According to DFT (LDA), CuFe7C2 (space group P4/mmm) (remark: doubtful) has a density of states at the Fermi level of 0.540 states/eV per atom.
According to DFT-r2SCAN, delta′-dititanium nitride (+1.5% biaxial strain in the (001) plane) has a density of states at the Fermi level of 0.460 states/eV per atom, an E_strain of 8.001 meV atom⁻¹ and a mean in-plane normal stress in the tension-positive convention of 6.531 GPa.
At the BLYP level, monoclinic PdPtGeSi (space group Pm, #6) shows a density of states at the Fermi level of 0.269 states/eV per atom.
According to DFT-PBEsol, LaYPt4Sn4 (space group P4mm) has a density of states at the Fermi level of 0.581 states/eV per atom.
At the PBEsol+U level, cubic Pr₂CdTiO₆ (space group Fm3̄m, #225) shows a density of states at the Fermi level of 2.389 states/eV per atom, a spin polarization P close to the Fermi level of 99.26 % and a largest single-site spin moment (m_max) of 1.920 Bohr magnetons.
According to DFT-PBEsol, La2MnFeO6 (space group P4/mmm) (at 5 GPa) has a density of states at the Fermi level of 0.279 states/eV per atom and a spin polarization P close to the Fermi level of -37.29 %.
According to RPBE, tetragonal vanadium nitride (space group P4/nmm, #129) has a density of states at the Fermi level of 0.778 states/eV per atom and an average band velocity magnitude at EF of 4.472 10⁵ m/s.
At the DFT-PBE level, monoclinic ordered Zr₀.₅Ti₀.₅H₂ (space group C2/m, #12) shows a density of states at the Fermi level of 0.304 states/eV per atom.
According to DFT-PBEsol, tetragonal CaGa₂ (space group I4₁/amd, #141) has a density of states at the Fermi level of 0.515 states/eV per atom and an energy relative to the R3̄m phase of -145.0 meV atom⁻¹.
According to DFT-PBE, cubic MgAg₂In (space group Fm3̄m, #225) has a density of states at the Fermi level of 0.211 states/eV per atom and an average band velocity magnitude at EF of 13.89 10⁵ m/s.
At the rev-vdW-DF2 level, hexagonal TiMoS₄ (space group P6̄m2, #187) (at 6 GPa) shows a density of states at the Fermi level of 0.301 states/eV per atom.
According to DFT-PBEsol, orthorhombic ordered Zr₀.₅Ti₀.₅Si₂ (space group Amm2, #38) (-1% uniaxial strain along [010]) has a density of states at the Fermi level of 0.193 states/eV per atom, an E_strain of 1.019 meV atom⁻¹ and a uniaxial stress (tension positive) of -2.138 GPa.
According to DFT-PBEsol, trigonal Sn₂Si₃Ge₄C (space group P3m1, #156) (at 4 GPa) (remark: doubtful: the k-mesh, or the interpolation on it, may be too coarse) has a density of states at the Fermi level of 0.259 states/eV per atom.
According to DFT-PBEsol, alpha-tantalum hemicarbide (space group P3̄m1, #164) has a density of states at the Fermi level of 0.232 states/eV per atom and an average band velocity magnitude at EF of 4.187 10⁵ m/s.
At the PW91 level, delta-niobium nitride (remark: doubtful) shows a density of states at the Fermi level of 0.441 states/eV per atom.
According to PBE+D3(BJ), SnSTe (space group R3m) (on the lattice of MoSTe) has a density of states at the Fermi level of 0.484 states/eV per atom and an average band velocity magnitude at EF of 9.338 10⁵ m/s.
At the DFT-r2SCAN level, MoGeC2 (space group P63mc) (at 6 GPa) shows a density of states at the Fermi level of 0.203 states/eV per atom.
According to DFT (LDA), Ba2TiNbTe6 (space group P-3m1) (remark: doubtful) has a density of states at the Fermi level of 0.447 states/eV per atom.
At the DFT (LDA) level, trigonal TiNbN₂ (space group P3m1, #156) shows a density of states at the Fermi level of 0.679 states/eV per atom and an average band velocity magnitude at EF of 3.071 10⁵ m/s.
According to DFT-r2SCAN, trigonal NbSiCSn (space group P3m1, #156) has a density of states at the Fermi level of 0.963 states/eV per atom.
At the DFT (LDA) level, IrTe2 (space group P-3m1) shows a density of states at the Fermi level of 0.596 states/eV per atom and an average band velocity magnitude at EF of 5.864 10⁵ m/s.
At the DFT-PBE level, Heusler MgNi₂In (space group Fm3̄m, #225) (+1.5% biaxial strain in the (001) plane) shows a density of states at the Fermi level of 0.611 states/eV per atom, an average band velocity magnitude at EF of 5.707 10⁵ m/s, an E_strain of 1.310 meV atom⁻¹ and a mean in-plane normal stress in the tension-positive convention of 1.075 GPa.
At the WC level, Sr2ZrNbO6 (space group P4/mmm) shows a density of states at the Fermi level of 0.246 states/eV per atom.
Experiment gives unstrained MnNi3 (Cu3Au type, ordered, Pm-3m) an ordered moment of 3.18 μB (for Mn, 298 K, neutron diffraction). According to DFT-r2SCAN, Cu3Au-type MnNi₃ (+0.5% biaxial strain in the (111) plane) has a density of states at the Fermi level of 0.421 states/eV per atom, an average band velocity magnitude at EF of 4.623 10⁵ m/s, a spin polarization P close to the Fermi level of -24.62 % and a largest single-site spin moment (m_max) of 3.479 Bohr magnetons.
According to DFT-PBE, monoclinic Pd₂CuAg (space group C2/m, #12) (on the lattice of Pd2AuAg) has a density of states at the Fermi level of 0.562 states/eV per atom and an average band velocity magnitude at EF of 5.329 10⁵ m/s.
At the r²SCAN+rVV10 level, trigonal WVS₂Te₂ (space group P3m1, #156) (+4.5% biaxial strain in the (0001) plane, other dimensions held) shows a density of states at the Fermi level of 0.190 states/eV per atom, a spin polarization P close to the Fermi level of 76.00 % and a largest single-site spin moment (m_max) of 1.112 Bohr magnetons.
According to PW91, trigonal MgCuSe₂ (space group P3m1, #156) (+1.5% shear strain between [11-20] and [0001]) has a density of states at the Fermi level of 0.604 states/eV per atom and an average band velocity magnitude at EF of 3.217 10⁵ m/s.
At the DFT-r2SCAN level, tetragonal CrReO₆ (space group P4/mmm, #123) (at 10 GPa) shows a density of states at the Fermi level of 0.272 states/eV per atom.
According to DFT-PBE, hexagonal Pd₂BiAs (space group P6̄m2, #187) has a density of states at the Fermi level of 0.450 states/eV per atom, an average band velocity magnitude at EF of 8.070 10⁵ m/s, a polycrystalline shear modulus in the Voigt-Reuss-Hill approximation of 13.55 GPa, a Hill Young's modulus EH of 38.93 GPa, an elastic tensor component C11 of 114.6 GPa and an elastic tensor component C12 of 96.76 GPa.
According to DFT-PBE, TaV2MoCN3 (space group P3m1) has a density of states at the Fermi level of 0.281 states/eV per atom.
According to rVV10, trigonal Ge₂Sb₂O₅ (space group P3̄m1, #164) has a density of states at the Fermi level of 0.094 states/eV per atom.
According to r²SCAN+rVV10, rocksalt hafnium nitride (space group Fm3̄m, #225) has a density of states at the Fermi level of 0.295 states/eV per atom and an average band velocity magnitude at EF of 11.26 10⁵ m/s.